DFT results

* wurtzite AlN [P63mc], C on N's site next to Ca on Al's site, charge -1, spin 1/2, about C3v symmetry, nucleus: Al with 3 N at 1.89 to 1.90 Å and 1 C at 1.92 Å, 1.92 Å from the atom with the most spin, mean of 3 alike: HSE (remark: the isotropic part lacks core polarization) ²⁷Al isotropic hyperfine coupling constant -32.9 MHz, b(²⁷Al) = (A_∥ − A_iso)/2 1.16 MHz
* aqueous oxidation of the Si-Si bond of SiF3-SiH2BH3⁻ (a cluster model of boron-doped silicon) by H2O2, 3 further explicit waters, etchant at 1 mol/L, multistep oxidation: B3LYP-D4/C-PCM (remark: this method missed its lab check) Gibbs free energy increase at 25 °C between the two points that define the ωB97M-V barrier 72.2 kJ/mol